DFT results

Calculations on gaseous GaMe(OMe)2 (name: dimethoxo(methyl)gallium) with ωB97M-V//ωB97X-D3(BJ) yield a gallium 4p content of the orbital containing the added electron in the relaxed negative ion of 37 %, a gallium 4s content of the orbital containing the added electron in the relaxed negative ion of 24 %, an oxygen 2p content of the orbital containing the added electron in the relaxed negative ion of 13 %, a carbon 2p content of the orbital containing the added electron in the relaxed negative ion of 9 %, a hydrogen 1s content of the orbital containing the added electron in the relaxed negative ion of 4 % and a proportion of the added electron's orbital lying outside the occupied shells of the free atoms at the optimized anion geometry of 10 %.
Calculations on gaseous GaMe(vinyl) (name: methyl(vinyl)gallium) with ωB97M-V//ωB97X-D3(BJ) yield a gallium 4p content of the orbital containing the added electron in the relaxed negative ion of 37 %, a gallium 4s content of the orbital containing the added electron in the relaxed negative ion of 31 %, a carbon 2p content of the orbital containing the added electron in the relaxed negative ion of 15 %, a hydrogen 1s content of the orbital containing the added electron in the relaxed negative ion of 6 %, a carbon 2s content of the orbital containing the added electron in the relaxed negative ion of 5 % and a proportion of the added electron's orbital lying outside the occupied shells of the free atoms at the optimized anion geometry of 7 %.